DFT results

tetragonal CaRh4P2 (#136) by r²SCAN → mean atomic volume 15.0 Å³ per atom